low quartz (SiO₂), complex formed by Si-site Ge and Si-site P, charge 0, spin 1/2, about C1 symmetry, nucleus: P with 4 O at 1.49 to 1.55 Å, part of the defect, 3.17 Å from the atom with the most spin by r2SCAN on HSE06 geometries (remark: this charge is never the stable one; the isotropic part lacks core polarization) -> isotropic ³¹P hyperfine coupling constant 11.2 MHz, ³¹P dipolar HFC A_dip (A∥ = A_iso + 2A_dip) 5.43 MHz
GaP, P self-interstitial, charge 0, spin 1/2, about Cs symmetry, nucleus: P with 1 P at 2.10 Å and 1 Ga at 2.24 Å, part of the defect and with the most spin by HSE06 (remark: the isotropic part lacks core polarization) -> isotropic ³¹P hyperfine coupling constant 67.0 MHz, ³¹P dipolar HFC A_dip (A∥ = A_iso + 2A_dip) 195 MHz
beta-Si₃N₄ [P6₃/m, no. 176], complex formed by Si-site P and Si-site P, charge +1, spin 1/2, about C1 symmetry, nucleus: P with 4 N at 1.68 to 2.08 Å, part of the defect and with the most spin by DD-PBE0 on HSE06 geometries (remark: this charge is never the stable one; the isotropic part lacks core polarization) -> isotropic ³¹P hyperfine coupling constant 3192 MHz, ³¹P dipolar HFC A_dip (A∥ = A_iso + 2A_dip) 151 MHz
InP, P self-interstitial, charge +2, spin 1/2, about C3v symmetry, nucleus: P with 4 In at 2.50 to 2.57 Å, 4.93 Å from the atom with the most spin, mean of 3 alike by HSE06 (remark: this charge is never the stable one; the isotropic part lacks core polarization) -> isotropic ³¹P hyperfine coupling constant 20.1 MHz, ³¹P dipolar HFC A_dip (A∥ = A_iso + 2A_dip) 3.74 MHz